Q: What does LAK on r²SCAN geometries give for MgZnO2 (Pmc21) with Nb on 6.25% of the Zn sites (1.3×10²¹ cm⁻³) (ordered alloy, periodic array of neutral dopants, at the undoped r2SCAN lattice, no spin-orbit coupling) (remark: the same calculation in HSE06 missed its lab check)?
A: The Fermi level position above the VBM is 3.929 eV, the optical band gap widening is 1.085 eV, the m*_opt (electrons) is 0.523 mₑ and the ħω_p is 1.87 eV.

Q: What does PBEsol on HSE06 geometries give for O on P's site next to S on P's site in zinc-blende GaP (F-43m) (charge +1, spin 1/2, about Cs symmetry) (remark: this charge is never the stable one)?
A: The total spin-up minus spin-down population of the Ga atoms is 0.54 electrons, the total spin-up minus spin-down population of the O atoms is 0.10 electrons, the total spin-up minus spin-down population of the P atoms is 0.30 electrons and the total spin-up minus spin-down population of the S atoms is 0.05 electrons.

Task: estimate the rev-vdW-DF2 result for TiF4 adsorbed on Si-terminated C54-TiSi2(111) precovered with 8.8 CH3 per nm² (1.36 nm² cell) (remark: this method missed its lab check on clean surfaces; the surface itself rearranges; may include a further rebuilding of the surface).
Answer: binding energy to the surface (negative if bound) -0.29 eV and ΔΔE_ads vs. clean surface (positive = weaker binding) -0.06 eV

Q: What does BEEF-vdW on rescaled rev-vdW-DF2 geometries give for Sn in place of one Ti atom in the top plane of the Ti(0001) surface (remark: the same calculation in rev-vdW-DF2 missed its lab check on pure metals; magnetic, but relaxed without spin; reference state: magnetic, but relaxed without spin)?
A: The segregation energy E_seg with respect to the same type of site at a depth of 4.5 Å (negative if this site is favoured) is -1.29 eV.

Task: estimate the RPBE//rev-vdW-DF2 result for the reaction Co(acac)3* → Co(CH3C(O)CHC(CH2)O)(acac)2* + H* on Co/Si-terminated CoSi(100) precovered with 20.5 Co per nm² (1.56 nm² cell, acac: acetylacetonate) (remark: may include the slab's own magnetism).
Answer: Ea,app (from the gas-phase reactant) 1.46 eV and TS energy shift, covered minus clean surface, gas-referenced -0.34 eV

Q: What does LAK on r²SCAN geometries give for a Zn atom (bonded to 4 O; 3.28 Å from the defect) at interstitial H (charge -1; as H on metal; nearest metals Zn at 1.6 Å, Zn at 1.7 Å, Ga at 2.5 Å, Zn at 2.5 Å and Ga at 3.0 Å) in In-Ga-Zn oxide (amorphous, 2:1:3 metal atomic ratio) (remark: such values missed their lab check; a learned potential made the glass; usually not the lowest form at this charge)?
A: The C_Q(⁶⁷Zn) is 22.8 MHz.

Task: estimate the r²SCAN result for Cl at an interstitial site in YAG (Y3Al5O12) (Ia-3d) (remark: the spin is unsure; a lower state may be missing).
Answer: unpaired electron count at charge +3 0.0

Task: estimate the r²SCAN molecular dynamics result for a primary In recoil in InP (F-43m) (bonded to 4 P, 144-atom cell at 0 K, kicked along [-1 -0.72 0.65], 11° from pointing at a bonded neighbour, on a line that passes 0.5 Å from the P atom 2.5 Å ahead) (remark: not checked against measurements).
Answer: displacement threshold Td for residual damage of any type 16.4 eV and threshold displacement energy for Frenkel pair formation (not necessarily involving the struck atom) 16.4 eV

Task: estimate the B3LYP-D4/C-PCM result for TS1 of aqueous Si-N bond scission by H2O in the SiN cluster model SiF3-NHSiH3 (1 further explicit water, in pure water, associative path; at this point: Si-O forms).
Answer: Si–N(leaving group) distance 1.665 Å, abs(ν_imag) 36 cm^-1, Si-O distance (forming bond) 3.067 Å and attack angle relative to the bond to the leaving group 79 deg

Task: estimate the DD-r²SCAN result for Cl on O's site next to Si on Al's site in α-Al2O3 (R-3c) (in its lowest form at each charge) (remark: the pair may not be bound; not checked against measurements).
Answer: relaxation volume for q = +2, EF at the VBM 10.1 Å^3, ΔV_rel (q = +2, EF = EC) 26.2 Å^3, strain derivative of the defect formation energy, dE_f/dε, for biaxial tension in the (001) plane, q = +2, EF at the VBM -94 meV/%, lowest slope of formation energy vs. tensile strain among defect orientations, uniaxial stress along [100], charge +2, Fermi level at the valence band maximum -43 meV/% and max ∂E_form/∂ε for [100] uniaxial stress, tension positive, maximum taken over orientations, charge state q = +2, εF = VBM -19 meV/%

Q: What does r²SCAN+rVV10 give for a top Sn atom (originally bonded to 5 O and 1 F) carrying 1 THF on fluorinated (110) face of rutile-phase SnO2 carrying 9.3 fluorine atoms per square nanometer (1.29 nm² cell) (remark: a state may be metastable; sensitive to the slab's thickness)?
A: The Bader net atomic charge (NAC) of Sn is 2.59 e, the total Bader charge of the ligands is 0.14 e, the outward atomic displacement of Sn is 0.09 Å, the minimum Sn-surface bond length is 2.02 Å and the number of remaining Sn–surface bonds is 5.

Q: What does r²SCAN on r²SCAN+rVV10 geometries give for one N2 molecule in HfAl2O5 (amorphous) (at one cell's bottleneck, in a ring of 3 Al, 1 Hf and 4 O atoms, centred 1.99 Å from the nearest atom of the undisturbed glass, closest contact N to O 2.11 Å) (remark: not checked against measurements; a learned potential made the glass; bonds of the glass change; for the intact gas, which may also react with the glass; the gas is partly an ion, which semilocal DFT favours; a lower path may be missing)?
A: The energy barrier for permeation from the gas phase to the highest saddle point on the most favourable path through the glass is 4.97 eV and the diffusion activation energy ED (maximum along the most favourable pathway through the glass, measured from the most stable site) is 3.87 eV.